Simulation summary

compound  space group  theory  lattice parameter a [Å]  unit-cell parameter b [Å]  unit-cell parameter c [Å]  mass density [g cm⁻³]  average nearest-neighbor distance ⟨d_NN⟩ [Å]  distance from platinum to the closest atom in its first coordination shell [Å]
PdPtSi2  Pmn2_1, No. 31  LDA  3.527  5.542  5.956  10.20  2.415  2.421